DFT results

When neutral ruthenium on the strontium site in Ga4IrRu2Sr (R-3m, No. 166) (32-atom supercell) is calculated with HSE06, the density of states N(E) averaged over approximately EF ± 0.4 eV is 0.427 states/eV per atom.

When neutral magnesium on the indium site (8-fold site) in In3Mg2Rh (Pmma, No. 51) (24-atom supercell) is calculated with rev-vdW-DF2, the density of states N(E) averaged over approximately EF ± 0.4 eV is 0.388 states/eV per atom.